Relaxed structures from a DFT study of Ce on Al's site in Al7BN8 (Cm)

They can include metastable forms and reference structures, such as a clean host or a free molecule. Learned potentials proposed many of the starting structures, and made any amorphous part.

A periodic cell (Al41B6CeN48, charge +1), relaxed in r2SCAN with forces of up to 0.41 eV/Å left:
96
Lattice="9.7657 0 0.0055 4.8829 -9.1373 0.0027 -0.0177 0 -10.5579" pbc="T T T"
Al 5 -6.122 -10.535
N 12.897 -6.089 -10.54
Al 9.735 -6 -10.546
Al 4.852 -3.144 -10.547
N 8.016 -3.054 -10.542
Al 9.885 -3.017 -10.534
N 3.008 -0.003 -10.512
Al 9.664 -0.001 -10.473
N 7.779 -0.004 -10.229
N 5.458 -7.636 -9.601
Al 7.329 -7.637 -9.616
Al 2.483 -4.59 -9.65
N 5.495 -4.606 -9.635
Al 7.365 -4.551 -9.644
N 10.378 -4.535 -9.637
Al 2.445 -1.506 -9.618
N 10.339 -1.503 -9.597
Al 12.324 -7.476 -9.473
N 10.433 -7.332 -9.489
N 5.552 -1.809 -9.493
Al 7.443 -1.667 -9.475
Al 4.956 -4.601 -7.857
Al 9.842 -4.542 -7.857
N 7.909 -7.737 -7.783
Al 4.963 -7.595 -7.813
Al 9.817 -7.565 -7.779
N 3.041 -4.687 -7.809
N 7.928 -4.46 -7.805
Al 4.936 -1.576 -7.782
Al 9.846 -1.547 -7.809
N 3.03 -1.411 -7.788
N 12.821 -7.428 -7.68
N 7.938 -1.716 -7.683
N 5.551 -6.087 -6.968
Al 7.379 -6.083 -6.969
B 12.236 -6.062 -6.957
N 10.596 -6.039 -6.981
Al 2.496 -3.062 -6.973
N 5.714 -3.102 -6.986
B 7.353 -3.082 -6.96
N 10.433 -3.055 -6.965
N 0.821 -0.001 -7.004
B 2.447 -0.003 -6.992
N 5.542 -0.001 -7.049
Al 7.386 -0.004 -7.002
N 12.761 -6.045 -5.383
N 7.878 -3.099 -5.385
N 2.98 -0.005 -5.416
Al 4.888 -6.088 -5.261
Al 9.873 -6.037 -5.271
Al 4.989 -3.106 -5.277
Al 9.77 -3.052 -5.258
Al 0.113 -0.002 -5.26
Al 4.875 -0.003 -5.325
N 8.002 -0.002 -5.273
N 8.007 -6.09 -5.241
N 3.123 -3.056 -5.245
N 10.372 -7.605 -4.465
Al 12.247 -7.606 -4.471
N 5.487 -1.54 -4.467
Al 7.363 -1.537 -4.476
N 5.498 -7.6 -4.361
Al 7.368 -7.597 -4.39
Al 2.484 -1.551 -4.392
N 10.381 -1.54 -4.357
N 5.494 -4.603 -4.321
Al 7.37 -4.615 -4.341
Al 2.487 -4.531 -4.343
N 10.376 -4.537 -4.32
Al 9.794 -7.544 -2.727
Al 4.912 -1.6 -2.728
N 12.816 -7.752 -2.624
Al 4.972 -7.63 -2.592
Al 4.951 -4.563 -2.559
Al 9.835 -4.579 -2.558
Al 9.854 -1.51 -2.588
N 7.934 -1.392 -2.628
N 7.909 -7.52 -2.535
N 7.914 -4.694 -2.495
N 3.034 -4.453 -2.501
N 3.022 -1.641 -2.53
B 7.288 -0.004 -2.35
N 5.826 -0.003 -2.227
N 5.706 -6.096 -1.731
B 7.329 -6.07 -1.697
N 10.415 -6.139 -1.712
Al 12.263 -6.123 -1.7
B 2.451 -3.059 -1.709
N 5.534 -3.004 -1.713
Al 7.382 -3.02 -1.702
N 10.586 -3.042 -1.731
N 0.585 -0.001 -1.669
Al 2.437 -0.005 -1.696
Ce 10.18 -9.133 -0.06
N 7.865 -6.1 -0.124
N 2.984 -3.04 -0.126

A periodic cell (Al41B6CeN48, charge -1), relaxed in r2SCAN with forces of up to 0.40 eV/Å left:
96
Lattice="9.7657 0 0.0055 4.8829 -9.1373 0.0027 -0.0177 0 -10.5579" pbc="T T T"
N 7.847 -9.132 -10.48
Al 14.607 -9.132 -10.48
Al 4.981 -6.103 -10.534
N 12.88 -6.095 -10.536
Al 9.737 -6.024 -10.539
Al 4.853 -3.103 -10.539
N 8 -3.033 -10.54
Al 9.867 -3.023 -10.532
N 12.761 -9.132 -10.177
Al 2.474 -4.594 -9.655
Al 7.355 -4.532 -9.653
N 5.467 -7.603 -9.598
Al 7.329 -7.625 -9.624
N 5.483 -4.587 -9.635
N 10.367 -4.54 -9.635
Al 2.448 -1.503 -9.626
N 10.349 -1.521 -9.595
Al 12.306 -7.504 -9.48
N 10.432 -7.359 -9.501
N 5.554 -1.768 -9.501
Al 7.426 -1.624 -9.484
Al 4.946 -4.577 -7.861
Al 9.83 -4.548 -7.859
N 7.901 -7.725 -7.774
Al 4.947 -7.582 -7.825
Al 9.815 -7.578 -7.807
N 3.03 -4.684 -7.808
N 7.914 -4.445 -7.807
Al 4.934 -1.548 -7.809
Al 9.83 -1.542 -7.822
N 3.02 -1.402 -7.776
N 12.808 -7.416 -7.673
N 7.925 -1.711 -7.676
N 5.684 -9.13 -7.01
B 7.322 -9.132 -6.99
N 10.414 -9.131 -7.021
Al 12.257 -9.132 -6.993
N 5.533 -6.07 -6.971
Al 7.366 -6.069 -6.981
B 12.222 -6.067 -6.952
N 10.576 -6.044 -6.972
Al 2.483 -3.057 -6.985
N 5.693 -3.08 -6.973
B 7.338 -3.059 -6.954
N 10.417 -3.055 -6.969
N 7.85 -9.132 -5.412
N 12.738 -6.049 -5.379
N 7.855 -3.078 -5.382
Al 4.985 -9.131 -5.26
Al 9.745 -9.132 -5.302
N 12.871 -9.131 -5.26
Al 4.867 -6.076 -5.261
N 7.994 -6.058 -5.258
Al 9.859 -6.045 -5.257
N 3.112 -3.068 -5.263
Al 4.977 -3.079 -5.258
Al 9.749 -3.049 -5.26
N 5.503 -7.585 -4.395
Al 7.359 -7.56 -4.399
N 10.348 -7.604 -4.435
Al 12.232 -7.608 -4.428
Al 2.474 -1.567 -4.405
N 5.467 -1.521 -4.435
Al 7.351 -1.518 -4.428
N 10.384 -1.54 -4.393
N 5.474 -4.59 -4.32
Al 7.352 -4.594 -4.336
Al 2.47 -4.532 -4.339
N 10.358 -4.534 -4.319
Al 9.712 -7.689 -2.686
Al 4.827 -1.435 -2.687
N 12.94 -7.717 -2.643
Al 5.07 -7.605 -2.591
Al 4.925 -4.499 -2.55
N 2.911 -1.788 -2.553
Al 9.953 -1.519 -2.588
N 8.058 -1.408 -2.641
N 7.799 -7.343 -2.545
N 7.892 -4.636 -2.501
Al 9.806 -4.624 -2.55
N 3.01 -4.489 -2.502
B 12.354 -9.129 -2.351
N 10.968 -9.129 -2.222
B 2.413 -3.093 -1.755
N 5.555 -9.131 -1.683
Al 7.474 -9.134 -1.733
N 10.394 -6.2 -1.718
Al 12.259 -6.167 -1.707
N 5.676 -6.027 -1.723
B 7.298 -6.035 -1.742
N 10.561 -3.096 -1.721
Al 7.376 -2.958 -1.71
N 5.511 -2.922 -1.718
Ce 10.125 -9.134 -0.205
N 7.863 -6.074 -0.113
N 2.982 -3.051 -0.11

A periodic cell (Al41B6CeN48, charge -1, atomic moments summing to 1.3 μB), relaxed in r2SCAN with forces of up to 0.32 eV/Å left:
96
Lattice="9.7657 0 0.0055 4.8829 -9.1373 0.0027 -0.0177 0 -10.5579" pbc="T T T"
N 7.81 -9.132 -10.483
Al 14.602 -9.131 -10.47
Al 4.986 -6.109 -10.536
N 12.887 -6.09 -10.54
Al 9.742 -6.018 -10.534
Al 4.86 -3.105 -10.538
N 8.006 -3.037 -10.543
Al 9.87 -3.015 -10.533
N 12.759 -9.131 -10.181
Al 2.476 -4.591 -9.659
Al 7.357 -4.535 -9.656
N 5.464 -7.603 -9.593
Al 7.327 -7.627 -9.62
N 5.486 -4.597 -9.639
N 10.372 -4.527 -9.638
Al 2.445 -1.5 -9.623
N 10.347 -1.521 -9.589
Al 12.303 -7.498 -9.483
N 10.439 -7.325 -9.479
N 5.558 -1.797 -9.483
Al 7.421 -1.627 -9.488
Al 4.949 -4.579 -7.865
Al 9.833 -4.546 -7.863
N 7.902 -7.728 -7.771
Al 4.945 -7.582 -7.823
Al 9.819 -7.569 -7.801
N 3.032 -4.679 -7.811
N 7.917 -4.449 -7.809
Al 4.938 -1.555 -7.804
Al 9.827 -1.542 -7.821
N 3.022 -1.398 -7.774
N 12.808 -7.415 -7.672
N 7.924 -1.712 -7.676
N 5.686 -9.13 -7.007
B 7.323 -9.132 -6.99
N 10.415 -9.131 -7.024
Al 12.257 -9.132 -6.997
N 5.534 -6.071 -6.97
Al 7.366 -6.072 -6.982
B 12.221 -6.065 -6.951
N 10.58 -6.034 -6.966
Al 2.484 -3.054 -6.985
N 5.697 -3.089 -6.968
B 7.338 -3.061 -6.954
N 10.417 -3.053 -6.968
N 7.854 -9.133 -5.405
N 12.741 -6.047 -5.377
N 7.858 -3.08 -5.381
Al 4.982 -9.131 -5.261
Al 9.75 -9.132 -5.305
N 12.867 -9.132 -5.26
Al 4.869 -6.08 -5.262
N 7.992 -6.06 -5.256
Al 9.856 -6.035 -5.259
N 3.11 -3.066 -5.26
Al 4.974 -3.09 -5.261
Al 9.752 -3.046 -5.26
N 5.501 -7.588 -4.39
Al 7.36 -7.565 -4.399
N 10.34 -7.594 -4.442
Al 12.224 -7.605 -4.435
Al 2.477 -1.562 -4.403
N 5.458 -1.531 -4.442
Al 7.342 -1.522 -4.437
N 10.383 -1.537 -4.387
N 5.478 -4.597 -4.321
Al 7.355 -4.596 -4.336
Al 2.473 -4.53 -4.338
N 10.362 -4.528 -4.318
Al 9.748 -7.639 -2.675
Al 4.864 -1.487 -2.674
N 12.916 -7.718 -2.642
Al 5.042 -7.611 -2.594
Al 9.817 -4.605 -2.55
Al 4.935 -4.521 -2.552
N 2.939 -1.742 -2.554
Al 9.925 -1.515 -2.592
N 8.033 -1.409 -2.643
N 7.825 -7.388 -2.549
N 7.902 -4.652 -2.502
N 3.02 -4.476 -2.503
B 12.31 -9.132 -2.37
N 10.913 -9.131 -2.292
N 5.524 -9.131 -1.686
Al 7.418 -9.133 -1.709
N 10.407 -6.166 -1.715
Al 12.264 -6.153 -1.706
B 7.312 -6.055 -1.733
N 5.688 -6.05 -1.727
B 2.428 -3.073 -1.739
N 10.571 -3.074 -1.724
N 5.526 -2.961 -1.718
Al 7.382 -2.974 -1.709
Ce 10.141 -9.129 -0.188
N 7.868 -6.08 -0.119
N 2.986 -3.046 -0.12

A periodic cell (Al41B6CeN48, charge -3), relaxed in r2SCAN with forces of up to 0.12 eV/Å left:
96
Lattice="9.7657 0 0.0055 4.8829 -9.1373 0.0027 -0.0177 0 -10.5579" pbc="T T T"
Al 4.948 -6.111 -10.525
N 12.858 -6.137 -10.493
Al 9.726 -6.009 -10.525
Al 4.844 -3.129 -10.528
N 7.976 -3.002 -10.495
Al 9.831 -3.027 -10.523
Al 7.301 -7.624 -9.664
Al 2.418 -1.515 -9.666
N 5.416 -7.643 -9.624
N 5.466 -4.612 -9.608
Al 12.223 -4.643 -9.594
Al 7.34 -4.497 -9.596
N 10.351 -4.526 -9.606
N 10.298 -1.494 -9.62
Al 12.311 -7.675 -9.496
N 10.434 -7.311 -9.469
N 5.552 -1.826 -9.474
Al 7.427 -1.463 -9.502
N 7.899 -7.725 -7.843
Al 4.919 -7.591 -7.829
Al 9.83 -7.57 -7.774
N 3.03 -4.657 -7.762
Al 4.94 -4.591 -7.83
N 7.915 -4.482 -7.76
Al 9.825 -4.548 -7.828
Al 4.949 -1.567 -7.778
Al 9.8 -1.546 -7.825
N 3.019 -1.415 -7.846
N 12.809 -7.336 -7.657
N 7.923 -1.803 -7.662
B 2.448 -0.001 -7.06
Al 7.366 -0.001 -7.113
N 5.545 -6.092 -6.964
N 10.427 -3.044 -6.962
N 0.787 0.001 -7.049
N 5.505 0.001 -6.987
Al 7.379 -6.121 -6.947
N 10.579 -6.027 -6.942
B 12.246 -6.045 -6.93
N 5.695 -3.11 -6.946
B 7.362 -3.094 -6.932
Al 2.495 -3.017 -6.95
N 2.951 -0.001 -5.594
N 7.882 -3.102 -5.351
N 12.765 -6.037 -5.346
Al 0.13 0 -5.274
N 8.012 -0.001 -5.313
Al 4.899 -6.099 -5.243
N 8.005 -6.123 -5.208
Al 9.873 -6.049 -5.229
Al 4.99 -3.089 -5.232
N 3.122 -3.014 -5.211
Al 9.781 -3.038 -5.241
Al 4.826 -0.001 -5.242
N 5.538 -7.603 -4.374
N 10.394 -7.594 -4.428
Al 12.266 -7.638 -4.408
N 5.511 -1.543 -4.429
Al 7.383 -1.502 -4.41
N 10.419 -1.534 -4.372
Al 7.443 -7.709 -4.299
N 5.492 -4.607 -4.303
Al 7.375 -4.626 -4.308
Al 2.492 -4.512 -4.31
N 10.375 -4.529 -4.3
Al 2.559 -1.429 -4.303
Al 9.737 -7.672 -2.69
Al 4.853 -1.467 -2.691
N 12.888 -7.708 -2.607
Al 5.016 -7.601 -2.602
Al 9.899 -1.537 -2.599
N 8.007 -1.433 -2.609
N 7.903 -4.625 -2.468
Al 9.814 -4.611 -2.531
N 3.022 -4.514 -2.469
Al 4.932 -4.527 -2.534
N 7.858 -7.276 -2.407
N 2.973 -1.862 -2.412
N 5.911 0 -2.093
Al 2.559 -0.001 -1.877
B 7.458 0 -1.904
N 0.681 0 -1.77
N 10.399 -6.169 -1.698
Al 12.257 -6.175 -1.68
N 5.676 -6.044 -1.699
B 7.328 -6.011 -1.672
B 2.445 -3.128 -1.675
N 10.56 -3.093 -1.695
N 5.516 -2.969 -1.701
Al 7.374 -2.964 -1.682
N 7.859 -0.001 -0.352
N 7.845 -6.034 -0.065
N 2.963 -3.105 -0.068
Al 0.001 0 -0.055
N 2.93 -0.001 -0.009
Ce 5.205 0 -0.01

A periodic cell (Al41B6CeN48, charge -3, atomic moments summing to 1.2 μB), relaxed in r2SCAN with forces of up to 0.30 eV/Å left:
96
Lattice="9.7657 0 0.0055 4.8829 -9.1373 0.0027 -0.0177 0 -10.5579" pbc="T T T"
Al 4.964 -6.114 -10.535
N 12.873 -6.139 -10.511
Al 9.747 -6.033 -10.534
Al 4.866 -3.11 -10.536
N 7.991 -3.004 -10.513
Al 9.847 -3.029 -10.532
N 2.88 -0.004 -10.507
Al 9.713 -0.002 -10.55
N 5.44 -7.624 -9.625
Al 7.306 -7.624 -9.621
Al 2.467 -4.64 -9.628
N 5.475 -4.608 -9.63
Al 7.349 -4.501 -9.624
N 10.36 -4.535 -9.629
Al 2.423 -1.52 -9.623
N 10.32 -1.518 -9.621
Al 12.358 -7.701 -9.495
N 10.466 -7.333 -9.484
N 5.586 -1.81 -9.488
Al 7.476 -1.44 -9.5
Al 4.855 -7.655 -7.852
Al 4.93 -4.617 -7.853
Al 9.815 -4.528 -7.852
N 7.93 -7.745 -7.791
Al 9.87 -7.566 -7.787
N 3.021 -4.626 -7.79
N 7.907 -4.517 -7.788
Al 4.988 -1.577 -7.791
Al 9.737 -1.489 -7.848
N 3.05 -1.399 -7.794
N 12.76 -7.271 -7.643
N 7.876 -1.87 -7.648
Al 7.433 -0.002 -7.184
N 5.524 -6.129 -6.988
Al 7.36 -6.129 -6.971
N 10.564 -5.999 -6.951
N 5.681 -3.145 -6.954
Al 2.476 -3.014 -6.973
N 10.407 -3.014 -6.986
N 0.847 -0.003 -7.011
B 2.464 -0.003 -7.011
N 5.551 -0.002 -7.019
B 12.217 -6.01 -6.939
B 7.333 -3.132 -6.941
N 7.866 -3.115 -5.352
N 2.998 -0.003 -5.435
Al 4.875 -6.103 -5.269
N 12.749 -6.027 -5.346
Al 9.758 -3.04 -5.268
Al 0.119 -0.003 -5.278
Al 4.896 -0.003 -5.296
N 8.01 -0.003 -5.335
N 7.992 -6.09 -5.234
Al 9.863 -6.037 -5.246
N 3.109 -3.052 -5.237
Al 4.979 -3.105 -5.249
N 5.527 -7.602 -4.382
Al 7.4 -7.609 -4.358
N 10.376 -7.594 -4.446
Al 12.26 -7.637 -4.433
Al 2.516 -1.534 -4.361
N 5.493 -1.548 -4.448
Al 7.378 -1.506 -4.435
N 10.41 -1.541 -4.379
N 5.483 -4.619 -4.314
Al 7.362 -4.614 -4.314
Al 2.48 -4.528 -4.316
N 10.365 -4.523 -4.311
Al 9.793 -7.658 -2.682
Al 4.91 -1.487 -2.685
N 12.897 -7.685 -2.637
Al 5.008 -7.611 -2.603
N 8.014 -1.46 -2.64
Al 9.891 -1.532 -2.6
N 7.872 -7.378 -2.492
N 7.908 -4.665 -2.477
Al 9.822 -4.605 -2.542
N 3.026 -4.478 -2.479
Al 4.939 -4.538 -2.545
N 2.989 -1.765 -2.497
N 5.954 -0.004 -2.181
B 7.458 -0.003 -1.93
Al 2.528 -0.003 -1.754
N 10.414 -6.157 -1.717
Al 12.272 -6.164 -1.689
N 5.696 -6.064 -1.718
B 7.327 -6.047 -1.697
B 2.445 -3.096 -1.701
N 10.58 -3.079 -1.715
N 5.532 -2.987 -1.719
Al 7.39 -2.98 -1.692
N 0.666 -0.003 -1.747
N 7.84 -0.002 -0.388
N 7.862 -6.062 -0.096
N 2.981 -3.078 -0.099
Ce 5.175 -0.004 -0.084

A periodic cell (Al41B6CeN48, charge -2, atomic moments summing to 0.9 μB), relaxed in r2SCAN with forces of up to 0.24 eV/Å left:
96
Lattice="9.7657 0 0.0055 4.8829 -9.1373 0.0027 -0.0177 0 -10.5579" pbc="T T T"
N 7.828 -9.129 -10.495
Al 14.627 -9.132 -10.486
Al 4.973 -6.098 -10.534
N 12.873 -6.099 -10.533
Al 9.734 -6.034 -10.539
Al 4.85 -3.091 -10.547
N 7.994 -3.029 -10.535
Al 9.859 -3.028 -10.53
N 12.787 -9.133 -10.158
Al 2.469 -4.596 -9.655
Al 7.348 -4.528 -9.652
N 5.471 -7.597 -9.602
Al 7.337 -7.623 -9.639
N 5.475 -4.586 -9.634
N 10.362 -4.541 -9.633
Al 2.456 -1.501 -9.645
N 10.354 -1.528 -9.599
Al 12.295 -7.507 -9.477
N 10.429 -7.341 -9.474
N 5.553 -1.788 -9.477
Al 7.418 -1.622 -9.479
Al 4.943 -4.572 -7.861
Al 9.826 -4.551 -7.86
N 7.895 -7.723 -7.78
Al 4.943 -7.582 -7.833
Al 9.81 -7.581 -7.795
N 3.026 -4.683 -7.807
N 7.91 -4.444 -7.804
Al 4.93 -1.545 -7.8
Al 9.828 -1.541 -7.83
N 3.015 -1.4 -7.785
N 12.805 -7.416 -7.668
N 7.923 -1.709 -7.67
N 5.677 -9.129 -7.019
B 7.319 -9.131 -6.996
N 10.41 -9.132 -7.001
Al 12.252 -9.132 -6.981
N 5.529 -6.069 -6.975
Al 7.362 -6.073 -6.982
N 10.575 -6.039 -6.964
Al 2.48 -3.052 -6.989
N 5.693 -3.083 -6.963
N 10.412 -3.054 -6.973
B 12.218 -6.067 -6.945
B 7.335 -3.057 -6.945
N 7.844 -9.132 -5.436
N 12.74 -6.049 -5.376
N 7.855 -3.074 -5.377
Al 4.988 -9.13 -5.262
Al 9.736 -9.133 -5.269
N 12.871 -9.131 -5.251
Al 4.868 -6.079 -5.261
N 7.992 -6.054 -5.26
Al 9.857 -6.04 -5.252
N 3.111 -3.072 -5.269
Al 9.749 -3.044 -5.258
Al 4.974 -3.081 -5.249
N 5.513 -7.586 -4.405
Al 7.374 -7.567 -4.39
N 10.349 -7.589 -4.435
Al 12.227 -7.609 -4.413
Al 2.489 -1.562 -4.397
N 5.463 -1.533 -4.425
Al 7.342 -1.515 -4.41
N 10.393 -1.538 -4.404
N 5.472 -4.595 -4.318
Al 7.349 -4.592 -4.331
Al 2.468 -4.531 -4.335
N 10.356 -4.529 -4.317
Al 9.675 -7.738 -2.684
Al 4.783 -1.388 -2.661
N 12.984 -7.705 -2.65
Al 5.111 -7.595 -2.593
N 2.864 -1.848 -2.556
Al 9.994 -1.533 -2.591
N 8.1 -1.419 -2.644
N 7.763 -7.286 -2.537
N 7.888 -4.616 -2.501
Al 9.797 -4.641 -2.547
N 3.004 -4.515 -2.501
Al 4.916 -4.489 -2.548
B 12.403 -9.128 -2.376
N 11.027 -9.127 -2.283
B 2.397 -3.12 -1.755
Al 2.63 -0.001 -1.771
N 5.571 -9.132 -1.692
N 10.389 -6.218 -1.723
Al 12.256 -6.19 -1.709
N 5.666 -6.006 -1.715
B 7.284 -6.009 -1.745
N 10.547 -3.124 -1.711
N 5.514 -2.92 -1.727
Al 7.375 -2.941 -1.712
Ce 10.162 -9.126 -0.245
N 7.861 -6.058 -0.109
N 2.978 -3.066 -0.112

A periodic cell (Al41B6CeN48, atomic moments summing to 0.9 μB), relaxed in r2SCAN with forces of up to 0.25 eV/Å left:
96
Lattice="9.7657 0 0.0055 4.8829 -9.1373 0.0027 -0.0177 0 -10.5579" pbc="T T T"
Al 4.998 -6.125 -10.536
N 12.9 -6.091 -10.548
Al 9.748 -6.008 -10.536
Al 4.867 -3.122 -10.543
N 8.017 -3.052 -10.547
Al 9.881 -3.013 -10.533
N 2.925 -0.003 -10.507
Al 9.677 -0.003 -10.455
N 7.827 -0.005 -10.185
Al 2.486 -4.594 -9.655
N 5.457 -7.623 -9.591
Al 7.321 -7.639 -9.616
N 5.495 -4.614 -9.645
Al 7.364 -4.547 -9.649
N 10.383 -4.523 -9.643
Al 2.442 -1.505 -9.618
N 10.342 -1.517 -9.587
Al 12.318 -7.486 -9.474
N 10.455 -7.302 -9.475
N 5.572 -1.837 -9.471
Al 7.432 -1.657 -9.474
Al 4.963 -4.596 -7.867
Al 9.848 -4.544 -7.865
N 7.916 -7.739 -7.779
Al 4.956 -7.591 -7.815
Al 9.833 -7.565 -7.793
N 3.046 -4.681 -7.81
N 7.931 -4.464 -7.806
Al 4.951 -1.578 -7.793
Al 9.84 -1.549 -7.811
N 3.035 -1.404 -7.781
N 12.821 -7.42 -7.67
N 7.939 -1.725 -7.671
N 5.551 -6.084 -6.968
Al 7.381 -6.087 -6.975
B 12.235 -6.062 -6.955
N 10.596 -6.03 -6.972
Al 2.499 -3.057 -6.977
N 5.714 -3.11 -6.971
B 7.352 -3.082 -6.954
N 10.434 -3.056 -6.964
N 0.818 -0.001 -7.004
B 2.451 -0.003 -6.993
N 5.544 -0.002 -7.039
Al 7.386 -0.004 -7.009
N 12.762 -6.043 -5.379
N 7.879 -3.101 -5.378
N 2.981 -0.005 -5.408
Al 4.888 -6.091 -5.263
Al 9.867 -6.031 -5.276
Al 4.984 -3.11 -5.273
Al 9.77 -3.051 -5.259
Al 0.113 -0.003 -5.261
Al 4.877 -0.004 -5.324
N 8.001 -0.004 -5.272
N 8.001 -6.088 -5.241
N 3.118 -3.057 -5.245
N 10.365 -7.593 -4.476
Al 12.239 -7.605 -4.473
N 5.479 -1.547 -4.469
Al 7.354 -1.537 -4.471
N 5.501 -7.601 -4.362
Al 7.37 -7.597 -4.383
Al 2.486 -1.55 -4.386
N 10.382 -1.541 -4.358
N 5.492 -4.61 -4.322
Al 7.367 -4.616 -4.337
Al 2.485 -4.53 -4.341
N 10.375 -4.534 -4.319
Al 9.806 -7.543 -2.729
Al 4.921 -1.597 -2.714
N 12.819 -7.745 -2.636
Al 4.965 -7.635 -2.592
Al 4.952 -4.57 -2.558
Al 9.836 -4.576 -2.555
Al 9.847 -1.507 -2.589
N 7.934 -1.397 -2.633
N 7.914 -7.517 -2.528
N 7.919 -4.694 -2.497
N 3.034 -4.456 -2.502
N 3.023 -1.639 -2.531
B 7.277 -0.001 -2.369
N 10.719 -9.133 -2.28
N 5.707 -6.104 -1.734
B 7.336 -6.081 -1.698
N 10.415 -6.128 -1.717
Al 12.26 -6.129 -1.702
B 2.453 -3.056 -1.705
N 5.537 -3.024 -1.723
Al 7.379 -3.02 -1.703
N 10.586 -3.037 -1.731
N 0.572 -0.002 -1.675
Al 2.421 -0.007 -1.685
N 7.872 -6.097 -0.125
N 2.989 -3.044 -0.129
Ce 5.25 -0.009 -0.104

A periodic cell (Al41B6CeN48, charge +2, atomic moments summing to 0.8 μB), relaxed in r2SCAN with forces of up to 0.14 eV/Å left:
96
Lattice="9.7657 0 0.0055 4.8829 -9.1373 0.0027 -0.0177 0 -10.5579" pbc="T T T"
Al 5 -6.112 -10.532
N 12.891 -6.092 -10.535
N 8.009 -3.049 -10.537
Al 9.882 -3.029 -10.529
N 3.03 -0.004 -10.5
Al 9.671 -0.003 -10.479
N 7.765 -0.004 -10.296
N 5.455 -7.634 -9.601
Al 7.323 -7.634 -9.602
Al 2.482 -4.596 -9.64
N 5.493 -4.576 -9.635
N 10.375 -4.564 -9.633
Al 7.366 -4.547 -9.638
Al 2.443 -1.511 -9.604
N 10.34 -1.507 -9.597
Al 12.33 -7.496 -9.483
N 10.411 -7.397 -9.493
N 5.526 -1.74 -9.498
Al 7.444 -1.647 -9.485
Al 4.953 -4.597 -7.853
Al 9.836 -4.543 -7.85
N 7.908 -7.741 -7.779
Al 4.965 -7.596 -7.808
Al 9.809 -7.581 -7.761
N 3.041 -4.688 -7.806
N 7.925 -4.457 -7.803
Al 4.926 -1.563 -7.765
Al 9.848 -1.545 -7.805
N 3.027 -1.407 -7.781
N 12.819 -7.436 -7.687
N 7.935 -1.71 -7.691
N 5.552 -6.084 -6.969
Al 7.38 -6.079 -6.966
B 12.236 -6.064 -6.96
N 10.595 -6.048 -6.99
Al 2.495 -3.065 -6.968
N 5.713 -3.093 -6.992
B 7.352 -3.081 -6.962
N 10.433 -3.057 -6.966
N 0.822 -0.001 -6.999
B 2.446 -0.003 -6.984
N 5.545 -0.004 -7.033
Al 7.388 -0.005 -6.994
N 12.761 -6.045 -5.387
N 7.877 -3.099 -5.39
N 2.983 -0.004 -5.408
Al 4.889 -6.086 -5.261
Al 9.876 -6.036 -5.274
Al 4.994 -3.105 -5.278
Al 9.771 -3.055 -5.259
Al 0.119 -0.002 -5.255
Al 4.877 -0.003 -5.317
N 8.009 -0.004 -5.268
N 8.011 -6.091 -5.239
N 3.13 -3.052 -5.242
N 10.381 -7.606 -4.463
Al 12.259 -7.605 -4.474
N 5.499 -1.536 -4.466
Al 7.375 -1.539 -4.476
N 5.5 -7.596 -4.357
Al 7.364 -7.593 -4.39
Al 2.48 -1.551 -4.393
N 10.382 -1.545 -4.355
N 5.497 -4.6 -4.322
Al 7.373 -4.616 -4.341
Al 2.491 -4.528 -4.344
N 10.38 -4.54 -4.319
Al 9.786 -7.519 -2.746
Al 4.903 -1.624 -2.748
N 12.823 -7.759 -2.62
Al 4.981 -7.627 -2.589
Al 4.954 -4.562 -2.561
Al 9.837 -4.579 -2.558
Al 9.863 -1.514 -2.587
N 7.941 -1.387 -2.623
N 7.91 -7.514 -2.523
N 7.917 -4.694 -2.49
N 3.035 -4.452 -2.495
N 3.025 -1.636 -2.525
N 5.832 -0.003 -2.254
B 7.327 -0.005 -2.341
N 5.703 -6.091 -1.727
B 7.326 -6.072 -1.698
N 10.416 -6.147 -1.706
Al 12.266 -6.123 -1.699
B 2.445 -3.067 -1.704
N 5.533 -2.995 -1.709
Al 7.382 -3.021 -1.7
N 10.585 -3.048 -1.725
N 0.594 -0.002 -1.668
Al 2.437 -0.004 -1.7
Ce 5.275 0 -0.153
N 7.857 -6.104 -0.116
N 2.974 -3.04 -0.12
Al 9.735 -6.013 0.006
Al 4.852 -3.128 0.003
